We ran r2SCAN+rVV10 on a surface Si atom (bonded to 3 Si, and to O of the adsorbate; 0.7 Å below the adsorbate-free surface's top heavy atom; one of 2 alike) beside reacted RuO4 (split into Ru (on Si), 2 × OH (with H from the slab, on Si) and 2 × O (on Si)) on hydrogen-passivated Si(111) surface with one H per outermost Si atom (adsorbed at an areal density of 0.87/nm²) (remark: other products may be lower) and found that its smallest bonded Si–Si distance is 2.31 Å, its maximum bond distance r_max(Si–Si) is 2.39 Å and its Si–O bond length to the adsorbate is 1.68 Å.